In experiments on Ta2O5 (phase not stated), the static permittivity is 25 (298 K, approximate). r2SCAN+D3(BJ) predicts that Ta2O5 (space group #65) has a static dielectric constant of 204.2.